Calculated properties

P42/mnm TaO2(100) on P213 CoSi(110) | r2SCAN+rVV10 | work of separation 1.46 J/m² | shortest distance across 1.69 Å | contact potential -0.498 eV
SrBi2Ta2O9(100)/monoclinic Al2O3(100) interface | r2SCAN+rVV10 | work of separation 0.933 J/m² | shortest distance across 1.88 Å | interface dipole 0.499 eV